Relaxed structures from a DFT study of CH3CH2I adsorbed on Mo(110) precovered with 3.6 PF3 per nm²

They can include metastable forms and reference structures, such as a clean host or a free molecule. Learned potentials proposed many of the starting structures, and made any amorphous part.

A slab (C2F12H5IMo64P4), relaxed in rev-vdW-DF2 with the first 32 atoms held:
88
Lattice="10.9074 0 0 -3.6358 10.2836 0 0 0 25" pbc="T T F"
Mo 0 0 6
Mo 2.727 0 6
Mo 5.454 0 6
Mo 8.181 0 6
Mo -0.909 2.571 6
Mo 1.818 2.571 6
Mo 4.545 2.571 6
Mo 7.272 2.571 6
Mo -1.818 5.142 6
Mo 0.909 5.142 6
Mo 3.636 5.142 6
Mo 6.363 5.142 6
Mo -2.727 7.713 6
Mo 0 7.713 6
Mo 2.727 7.713 6
Mo 5.454 7.713 6
Mo 0.909 1.285 8.226
Mo 3.636 1.285 8.226
Mo 6.363 1.285 8.226
Mo 9.089 1.285 8.226
Mo 0 3.856 8.226
Mo 2.727 3.856 8.226
Mo 5.454 3.856 8.226
Mo 8.181 3.856 8.226
Mo -0.909 6.427 8.226
Mo 1.818 6.427 8.226
Mo 4.545 6.427 8.226
Mo 7.272 6.427 8.226
Mo -1.818 8.998 8.226
Mo 0.909 8.998 8.226
Mo 3.636 8.998 8.226
Mo 6.363 8.998 8.226
Mo 2.744 0.017 10.448
Mo 3.654 5.155 10.439
Mo 8.176 7.712 10.415
Mo 4.548 10.276 10.422
Mo -0.896 2.591 10.456
Mo 1.809 2.553 10.457
Mo 4.539 2.572 10.473
Mo 7.271 2.569 10.48
Mo 0.91 5.135 10.469
Mo 6.355 5.124 10.458
Mo 9.085 5.145 10.481
Mo -0.016 7.711 10.47
Mo 2.719 7.715 10.467
Mo 5.457 7.718 10.482
Mo 1.821 10.279 10.482
Mo 7.27 10.281 10.488
Mo 0.925 1.272 12.619
Mo 3.634 1.266 12.619
Mo 6.353 1.292 12.599
Mo 9.09 1.301 12.643
Mo 2.731 3.835 12.646
Mo -0.019 3.868 12.619
Mo 8.201 3.86 12.627
Mo -0.903 6.412 12.619
Mo 1.807 6.403 12.577
Mo 4.536 6.419 12.596
Mo -1.839 8.972 12.648
Mo 3.649 8.989 12.628
Mo 6.336 8.987 12.631
Mo 5.455 3.861 12.657
Mo 7.238 6.371 12.679
Mo 0.881 9.026 12.662
P 6.586 5.665 14.798
P 9.495 1.264 14.946
P 2.208 3.928 14.922
F 5.787 4.199 15.026
I 2.341 8.442 15.037
P -1.751 8.643 14.966
H 6.442 1.398 15.149
H 4.656 1.279 15.405
F 0.67 4.087 15.399
F 0.088 1.238 15.518
F -1.04 7.338 15.585
F 5.524 6.458 15.706
F 8.962 0.073 15.875
C 5.639 1.201 15.896
F 8.987 2.439 15.899
F 2.537 2.713 15.903
F 2.783 5.062 15.882
F 7.85 8.541 15.873
F -0.988 9.688 15.911
F 7.601 5.374 15.994
H 5.71 2.031 16.62
C 2.189 10.175 16.58
H 3.145 10.046 17.097
H 1.335 9.834 17.173

A slab (C2F12H5IMo64P4), relaxed in rev-vdW-DF2 with the first 32 atoms held:
88
Lattice="10.9074 0 0 -3.6358 10.2836 0 0 0 25" pbc="T T F"
Mo 0 0 6
Mo 2.727 0 6
Mo 5.454 0 6
Mo 8.181 0 6
Mo -0.909 2.571 6
Mo 1.818 2.571 6
Mo 4.545 2.571 6
Mo 7.272 2.571 6
Mo -1.818 5.142 6
Mo 0.909 5.142 6
Mo 3.636 5.142 6
Mo 6.363 5.142 6
Mo -2.727 7.713 6
Mo 0 7.713 6
Mo 2.727 7.713 6
Mo 5.454 7.713 6
Mo 0.909 1.285 8.226
Mo 3.636 1.285 8.226
Mo 6.363 1.285 8.226
Mo 9.089 1.285 8.226
Mo 0 3.856 8.226
Mo 2.727 3.856 8.226
Mo 5.454 3.856 8.226
Mo 8.181 3.856 8.226
Mo -0.909 6.427 8.226
Mo 1.818 6.427 8.226
Mo 4.545 6.427 8.226
Mo 7.272 6.427 8.226
Mo -1.818 8.998 8.226
Mo 0.909 8.998 8.226
Mo 3.636 8.998 8.226
Mo 6.363 8.998 8.226
Mo 5.474 0.01 10.447
Mo 9.983 2.559 10.446
Mo 6.366 5.123 10.426
Mo 0.922 5.155 10.441
Mo 2.705 7.706 10.443
Mo 8.191 0.009 10.459
Mo 1.8 2.569 10.465
Mo 4.537 2.575 10.476
Mo 7.271 2.576 10.479
Mo -1.817 5.141 10.488
Mo 3.64 5.136 10.478
Mo -2.716 7.735 10.453
Mo -0.014 7.705 10.464
Mo 5.452 7.711 10.486
Mo -3.632 10.282 10.472
Mo -0.901 10.275 10.474
Mo 0.924 1.286 12.597
Mo 3.632 1.279 12.582
Mo 6.355 1.291 12.605
Mo 9.093 1.29 12.631
Mo 5.476 3.837 12.645
Mo 8.162 3.853 12.629
Mo -0.88 6.415 12.613
Mo 1.832 6.445 12.609
Mo 4.537 6.445 12.58
Mo 7.279 6.432 12.646
Mo -1.862 9.011 12.636
Mo 6.358 8.985 12.623
Mo -0.01 3.853 12.655
Mo 2.71 3.894 12.661
Mo 0.917 8.985 12.67
Mo 3.69 9.049 12.705
P 0.129 9.299 14.837
P 4.087 9.966 14.797
P 7.676 6.359 14.949
P 0.053 3.49 14.967
F 8.997 0.711 15.067
I 4.117 3.74 15.103
F -1.488 9.133 15.118
H 4.606 6.394 15.433
F -1.728 6.366 15.522
F 6.691 0.658 15.57
F 0.737 2.161 15.565
F 3.859 0.392 15.651
F 9.634 3.379 15.838
H 2.873 6.035 15.822
F 7.178 5.139 15.859
F 7.136 7.499 15.929
F 0.805 4.505 15.951
C 3.919 5.795 16.049
F 0.566 8.37 16.054
F 4.389 9.074 16.093
C 4.262 5.756 17.511
H 5.297 5.435 17.686
H 4.158 6.779 17.912
H 3.578 5.106 18.075

A slab (C2F12H5IMo64P4), relaxed in rev-vdW-DF2 with the first 32 atoms held:
88
Lattice="10.9074 0 0 -3.6358 10.2836 0 0 0 25" pbc="T T F"
Mo 0 0 6
Mo 2.727 0 6
Mo 5.454 0 6
Mo 8.181 0 6
Mo -0.909 2.571 6
Mo 1.818 2.571 6
Mo 4.545 2.571 6
Mo 7.272 2.571 6
Mo -1.818 5.142 6
Mo 0.909 5.142 6
Mo 3.636 5.142 6
Mo 6.363 5.142 6
Mo -2.727 7.713 6
Mo 0 7.713 6
Mo 2.727 7.713 6
Mo 5.454 7.713 6
Mo 0.909 1.285 8.226
Mo 3.636 1.285 8.226
Mo 6.363 1.285 8.226
Mo 9.089 1.285 8.226
Mo 0 3.856 8.226
Mo 2.727 3.856 8.226
Mo 5.454 3.856 8.226
Mo 8.181 3.856 8.226
Mo -0.909 6.427 8.226
Mo 1.818 6.427 8.226
Mo 4.545 6.427 8.226
Mo 7.272 6.427 8.226
Mo -1.818 8.998 8.226
Mo 0.909 8.998 8.226
Mo 3.636 8.998 8.226
Mo 6.363 8.998 8.226
Mo 0.009 0.015 10.446
Mo 8.198 0.01 10.443
Mo 4.544 2.575 10.418
Mo 0.93 5.152 10.447
Mo -0.921 10.251 10.448
Mo 1.822 2.574 10.485
Mo 7.257 2.572 10.471
Mo 9.994 2.578 10.47
Mo -1.812 5.139 10.488
Mo 3.643 5.13 10.477
Mo 6.38 5.149 10.469
Mo -0.007 7.717 10.466
Mo 2.715 7.709 10.463
Mo 5.438 7.698 10.46
Mo 8.169 7.712 10.477
Mo 1.819 10.281 10.495
Mo 0.899 1.262 12.594
Mo 3.649 1.304 12.633
Mo 6.374 1.284 12.62
Mo 9.072 1.256 12.586
Mo 0.027 3.845 12.633
Mo 2.697 3.887 12.644
Mo -0.903 6.448 12.59
Mo 1.83 6.422 12.578
Mo 4.526 6.432 12.618
Mo -1.811 8.997 12.611
Mo 5.5 3.892 12.671
Mo 8.176 3.857 12.676
Mo 7.276 6.423 12.652
Mo 0.873 9.002 12.65
Mo 3.622 8.97 12.687
Mo 6.379 9.018 12.662
P 5.928 4.72 14.794
P 3.238 1.875 14.854
P 2.798 8.902 14.865
H -1.214 6.658 14.962
P 6.692 9.121 14.99
I 9.7 3.359 15.058
F 7.075 5.92 15.061
F 1.164 9.053 15.127
F 2.77 3.408 15.222
H 0.453 6.214 15.523
F -2.784 8.758 15.634
F 2.057 1.201 15.699
F 4.831 5.475 15.687
F 10.155 0.202 15.801
C -0.59 6.357 15.84
F 2.905 7.623 15.81
F 4.327 1.793 16.008
F 6.48 3.836 16.018
F 5.838 8.239 15.997
F 3.192 9.975 15.972
C -1.153 5.15 16.514
H -0.625 7.233 16.511
H 8.707 5.224 16.821
H -0.519 4.728 17.303

A slab (C2F12H5IMo64P4), relaxed in rev-vdW-DF2 with the first 32 atoms held:
88
Lattice="10.9074 0 0 -3.6358 10.2836 0 0 0 25" pbc="T T F"
Mo 0 0 6
Mo 2.727 0 6
Mo 5.454 0 6
Mo 8.181 0 6
Mo -0.909 2.571 6
Mo 1.818 2.571 6
Mo 4.545 2.571 6
Mo 7.272 2.571 6
Mo -1.818 5.142 6
Mo 0.909 5.142 6
Mo 3.636 5.142 6
Mo 6.363 5.142 6
Mo -2.727 7.713 6
Mo 0 7.713 6
Mo 2.727 7.713 6
Mo 5.454 7.713 6
Mo 0.909 1.285 8.226
Mo 3.636 1.285 8.226
Mo 6.363 1.285 8.226
Mo 9.089 1.285 8.226
Mo 0 3.856 8.226
Mo 2.727 3.856 8.226
Mo 5.454 3.856 8.226
Mo 8.181 3.856 8.226
Mo -0.909 6.427 8.226
Mo 1.818 6.427 8.226
Mo 4.545 6.427 8.226
Mo 7.272 6.427 8.226
Mo -1.818 8.998 8.226
Mo 0.909 8.998 8.226
Mo 3.636 8.998 8.226
Mo 6.363 8.998 8.226
Mo 5.474 0.01 10.447
Mo 9.983 2.558 10.446
Mo 6.366 5.123 10.426
Mo 0.922 5.155 10.441
Mo 2.705 7.706 10.443
Mo 8.191 0.009 10.459
Mo 1.799 2.569 10.465
Mo 4.537 2.575 10.476
Mo 7.271 2.576 10.479
Mo -1.817 5.141 10.488
Mo 3.64 5.136 10.478
Mo -2.716 7.735 10.453
Mo -0.014 7.705 10.464
Mo 5.452 7.711 10.486
Mo -3.632 10.282 10.472
Mo -0.901 10.275 10.474
Mo 0.924 1.285 12.597
Mo 3.632 1.279 12.582
Mo 6.355 1.291 12.605
Mo 9.093 1.289 12.631
Mo 5.476 3.837 12.645
Mo 8.161 3.853 12.629
Mo -0.88 6.415 12.613
Mo 1.832 6.444 12.609
Mo 4.538 6.444 12.58
Mo 7.279 6.431 12.646
Mo -1.862 9.01 12.636
Mo 6.358 8.985 12.623
Mo -0.01 3.852 12.655
Mo 2.709 3.894 12.66
Mo 0.917 8.984 12.67
Mo 3.689 9.049 12.705
P 0.129 9.296 14.838
P 4.085 9.966 14.797
P 0.045 3.49 14.966
P 7.669 6.363 14.952
F 8.998 0.705 15.069
I 4.113 3.738 15.103
F -1.488 9.132 15.119
H 4.598 6.392 15.448
F -1.737 6.365 15.529
F 6.69 0.661 15.567
F 0.727 2.16 15.567
F 3.861 0.387 15.654
F 9.623 3.377 15.835
H 2.861 6.03 15.813
F 7.163 5.148 15.864
F 7.131 7.508 15.926
F 0.793 4.504 15.953
C 3.904 5.79 16.052
F 0.565 8.364 16.053
F 4.38 9.072 16.094
C 4.226 5.746 17.519
H 5.258 5.423 17.707
H 4.117 6.767 17.922
H 3.534 5.094 18.07
